With PBEsol, we obtain for rhombohedral TaC in R3m a calculated band-gap energy of 0.00 eV.
With PBE, we obtain for periclase (MgO) (-0.75% uniaxial strain along [110]) a static k value of 10.5. As measured, unstrained MgO (Fm-3m) has a static permittivity of 9.8 (at 10 GHz).
Calculations on cubic Sn2AlBiO6 in Fm-3m (at 6 GPa) with PBE+D3(BJ) (remark: doubtful: the gap is so narrow that the bands may be crossed or inverted) yield a calculated band-gap energy of 0.07 eV.
With MACE-MPA-0 (machine-learned potential), we obtain for monoclinic Hf2PtNiSi2 in P21/m (remark: without LO-TO splitting) a maximum zone-center phonon frequency (no LO-TO splitting) of 353 cm⁻¹.
Calculations on tetragonal CaIn in I4/mmm with r2SCAN+rVV10 yield a calculated band-gap energy of 0.00 eV.
With RPBE, we obtain for trigonal In2Ga3AlN6 in P3m1 a directionally averaged hole effective mass (harmonic mean) of 0.509 m0.
With PET-MAD-S 1.6 (machine-learned potential), we obtain for trigonal NbMoCN in P3m1 a formation energy from the elements of -0.58 eV atom⁻¹.
With PBE, we obtain for tetragonal Ag4PdNiSn2 in P-4m2 a V/N of 18.1 Å³ per atom.
Calculations on trigonal ordered Ga0.75Al0.25N in P3m1 (-0.75% uniaxial strain along [0001]) with GFN1-xTB (tight binding) yield a V/N of 12.8 Å³ per atom.
Calculations on monoclinic Nb7NiSi8 in Pm with LDA yield an average DOS within approximately ±0.4 eV of the Fermi level of 0.487 states/eV per atom.
With PBE+D3(BJ), we obtain for 2H-SnS2 a unit-cell parameter a of 3.667 Å, a c of 5.799 Å, a calculated density of 4.495 g cm⁻³, a mean nearest-neighbour (NN) spacing of 2.582 Å, a minimum distance from Sn to its nearest neighbors of 2.582 Å and a longest Sn–neighbour distance in the first coordination sphere of 2.582 Å. Experimentally, it has a = 3.649, c = 5.902 Å (single crystal, grown by chlorine vapor transport, 730-680 C, X-ray diffraction) and a density of 4.5 g/cm³ (berndtite, synthetic).
With HSE06@PBE, we obtain for MgZnPI in P3m1 a calculated smallest valence-to-conduction band gap at the same k-point of 1.729 eV.
Calculations on trigonal ordered MoS1.75Se0.25 in P3m1 (-1% biaxial strain in the (0001) plane) with LDA yield a calculated smallest valence-to-conduction band gap at the same k-point of 1.485 eV.
With PBEsol, we obtain for GaSb in Immm an average DOS within approximately ±0.2 eV of the Fermi level of 0.389 states/eV per atom, a ⟨vF⟩ of 12.18 10⁵ m/s and an energy difference ΔE with respect to the wurtzite phase of 122.2 meV atom⁻¹.
Calculations on Ca2Mn2N in P4/mmm with HSE06 yield a total magnetic moment per atom of 0.00 Bohr magnetons per atom.
With LDA, we obtain for cubic CsZnF3 in Pm-3m a Voigt–Reuss–Hill shear modulus of 41.99 GPa, a Young's modulus E in the Hill approximation of 109.4 GPa, an elastic constant C11 of 138.2 GPa, an elastic constant C12 of 70.01 GPa and an elastic constant C44 of 48.27 GPa.